DFT results

Task: estimate the rev-vdW-DF2 result for GeSb2Se2Te2 [R3m].
Answer: formation energy -0.16 eV per atom

Q: What does DFT (PBEsol) give for Ag4WO4 [I4/mmm] (remark: doubtful: it includes the strain energy of another functional's geometry)?
A: The formation energy is -0.67 eV per atom.

Q: What does DFT-LDA give for ScSbSe₂Te [R3m, rhombohedral]?
A: The formation energy is -0.83 eV per atom.

Task: estimate the DFT (PBEsol) result for SnGe₂ [C2/m, monoclinic].
Answer: formation energy 0.03 eV per atom

Task: estimate the r2SCAN+rVV10 result for W2S3Se [Pm] (remark: doubtful: it includes the strain energy of another functional's geometry).
Answer: formation energy -0.87 eV per atom

Task: estimate the DFT (PBE) result for Y₄Sc₂AlInN₈ [P1, triclinic].
Answer: formation energy -1.35 eV per atom

Q: What does r2SCAN meta-GGA give for Hg₂AsI [R3m, rhombohedral] (remark: doubtful: it includes the strain energy of another functional's geometry)?
A: The formation energy is -0.14 eV per atom.

Q: What does DFT-LDA give for CoSn₂ [I4/mcm, tetragonal] (remark: doubtful: it includes the strain energy of another functional's geometry)?
A: The formation energy is -0.17 eV per atom.

Q: What does DFT (PBE) give for WC-type MoP (remark: doubtful: it includes the strain energy of another functional's geometry)?
A: The formation energy is -0.67 eV per atom.

Q: What does AM05 give for ZrTi₂V₂N₅ [Immm, orthorhombic]?
A: The formation energy is -1.70 eV per atom.

Task: estimate the r2SCAN+rVV10+SOC result for a sheet of NbW2S4Se2 [Cm] (1 layer).
Answer: formation energy -0.88 eV per atom

Task: estimate the PET-OMat-S (machine-learned potential) result for Au₄As₅P [Cm, monoclinic].
Answer: formation energy -0.02 eV per atom